- first intermediate in the aqueous cleavage of the Si-O bond of Si(NH2)3-OSiH3 (a cluster model of silicon oxynitride) by H2PO4⁻, 3 further explicit waters, etchant at 1 mol/L, associative path; at this point: adduct: ωB97M-V/SMD//B3LYP-D4 Wiberg index of the scissile Si–O bond to the leaving group 0.67, net atomic charge of the silicon centre from intrinsic atomic orbitals 1.77 e, IAO-derived partial atomic charge on the O being displaced -1.02 e